DFT results

a single Ga adatom on Ti(0001) / DFT (PBEsol) (remark: the same calculation in r2SCAN+rVV10 missed its lab check on barriers; the program warned about an electronic state) / minimum activation energy for surface diffusion by hopping 0.085 eV
single silver atom on the (0001) face of zirconium / r2SCAN+rVV10 (remark: this method missed its lab check on barriers; the slab's magnetism may be an artefact) / minimum activation energy for surface diffusion by hopping 0.065 eV
single-atom Cr on monolayer h-BN / r2SCAN+rVV10 (remark: this method missed its lab check on barriers; the search for paths was incomplete) / minimum activation energy for surface diffusion by hopping 0.022 eV
lone tungsten adatom on the graphene surface / rev-vdW-DF2 (remark: the same calculation in r2SCAN+rVV10 missed its lab check on barriers; the saddle is unconfirmed; assumes that the spin changes freely along the path; functionals disagree on its spin) / minimum activation energy for surface diffusion by hopping 0.072 eV
Na_1 on clean AlN(10-10) / rev-vdW-DF2 (remark: the same calculation in r2SCAN+rVV10 missed its lab check on barriers) / minimum activation energy for surface diffusion by hopping 0.044 eV / E_d (hopping, second easiest direction) 0.672 eV
adsorbed Al monomer on clean α-Al2O3(0001) / r2SCAN+rVV10 (remark: this method missed its lab check on barriers) / minimum activation energy for surface diffusion by hopping 0.877 eV
single aluminum atom on the (0001) face of zinc / DFT (PBEsol) (remark: the same calculation in r2SCAN+rVV10 missed its lab check on barriers) / minimum activation energy for surface diffusion by hopping 0.033 eV
single carbon atom on the (0001) face of osmium / r2SCAN+rVV10 (remark: this method missed its lab check on barriers) / minimum activation energy for surface diffusion by hopping 0.908 eV
single germanium atom on the (110) face of tungsten / r2SCAN+rVV10 (remark: this method missed its lab check on barriers) / minimum activation energy for surface diffusion by hopping 0.705 eV
adsorbed Co monomer on a pseudomorphic Ag double layer on Ru(0001) / DFT (PBEsol) (remark: not checked against measurements; the adatom is metastable, as it's lower once it enters or rearranges the surface; it may sink or react before it hops; the adatom is partly embedded, or the surface buckles under it; the added element's arrangement is assumed) / minimum activation energy for surface diffusion by hopping 0.046 eV
a single O adatom on Pd(100) / DFT (PBEsol) (remark: the same calculation in r2SCAN+rVV10 missed its lab check on barriers) / minimum activation energy for surface diffusion by hopping 0.272 eV
F_1 on clean InP(110) / r2SCAN+rVV10 (remark: this method missed its lab check on barriers; the search for paths was incomplete; a saddle lies slightly off the traced path; a lower route may have been missed) / minimum activation energy for surface diffusion by hopping 0.326 eV / E_d (hopping, second easiest direction) 1.006 eV